HSE06 predicts that Ge on N's site in wurtzite GaN (P63mc) (charge 0, spin 1/2, about C1 symmetry, nucleus: Ga with 3 N at 1.93 to 1.96 Å and 1 Ge at 2.26 Å, 2.26 Å from the atom with the most spin) (remark: the isotropic part lacks core polarization) has a smallest-magnitude principal value of the ⁶⁹Ga hyperfine tensor of 15.8 MHz, a middle principal value of A(⁶⁹Ga) by magnitude of 16.3 MHz and a largest-magnitude principal value of the ⁶⁹Ga hyperfine tensor of 62.7 MHz.